Simulation summary

- 4H-silicon carbide, Ba atom occupying a Si lattice site (BaSi), polytype 4H, cubic (k) Si site, charge state -2, N_def = 1E20 cm^-3, temperature 300 K, RTA solution, carrier scattering of phonons omitted: HSE06 (partly with r2SCAN force constants) + T-matrix and Boltzmann transport (remark: the same calculation in r2SCAN missed its lab check on dopants that give free carriers; the defect's scattering is probably a little low; from a small supercell, whose images affect the defect strongly) 50% accumulation frequency of the lattice thermal conductivity 4.9 THz, phonon mean-free-path threshold below which 50% of heat conduction occurs 120 nm
- diamond cubic Si (space group Fd-3m), Zr on Si's site, neutral, Zr relaxed off the site, 1e20 defects/cm³, 300 K, relaxation-time approximation: PBEsol (partly with r2SCAN force constants) + T-matrix and Boltzmann transport (remark: the same calculation in r2SCAN missed its lab check; from a small supercell, whose images affect the defect strongly) 50% accumulation frequency of the lattice thermal conductivity 1.1 THz, phonon mean-free-path threshold below which 50% of heat conduction occurs 1900 nm